Calculated properties

* tetragonal ZnBeS2 (I-42d): r²SCAN (remark: signs depend on the cell's orientation) electronic part of the linear electro-optic coefficient r63 -0.86 pm/V, electronic part of the linear electro-optic coefficient r41 -0.88 pm/V